Computed values

compound	symmetry	case	method	oxygen uptake in atoms per formula unit
La2TcO4	I4/mmm	element: O	the filling of voids (a learned potential's choice of filling)	2